First-principles data

PBE gives TiRu2Ga (space group P4/mmm, #123) a volume of 14.2 Å³/atom.